BaPbO2 [Pma2]; HSE06@PBE; computed minimum vertical band gap 2.552 eV
SrGa2PbO6 [R-3, rhombohedral], at 3 GPa; GGA-PBEsol; average volume per atom 14 Å^3/atom
SnP [P-3m1, trigonal]; PET-MAD-S 1.6 (machine-learned potential); heat of formation 0.0 eV per atom
WMoS4 [P-6m2, hexagonal]; PBE+rVV10L; conduction-band effective mass 0.61 m_0
Ca4Au2PbBi [R-3m, rhombohedral]; r2SCAN+rVV10 (remark: doubtful); electronic density of states near the Fermi level (within about 0.2 eV) 0.307 states/eV per atom
ZnHfO3 [R3c], -2% biaxial strain in the (11-20) plane; GGA-PBE; a 5.272 angstrom; length of lattice vector c 14.17 angstrom; crystallographic density D_x 8.374 g cm⁻³; average nearest-neighbor distance 2.010 angstrom; shortest Hf nearest-neighbour distance 2.042 angstrom; d_max from Hf to its first coordination shell 2.137 angstrom
Sr2HfTiO6 [I4/m, tetragonal]; LDA; heat of formation -3.7 eV per atom
Sn3SiC4 [P-43m]; GGA-PBEsol; conduction-band effective mass 0.46 m_0
Pb3ZrTi2O9 [Pm, monoclinic]; GGA-PBEsol (remark: doubtful); hole conductivity effective mass (directional harmonic mean) 0.512 m_0
3C-SiC [F-43m, cubic]; GFN1-xTB (tight binding); conduction-band effective mass 0.43 m_0; vs experimental value: electron mass 0.31 m_e (zincblende)
MgLu2S4 [I-42d, tetragonal]; PW91 (remark: doubtful: it includes the strain energy of another functional's geometry); relative total energy (I41/amd phase taken as zero) 133.5 meV/atom
CsCl-type RhFe; WC; computed energy band gap 0.0 eV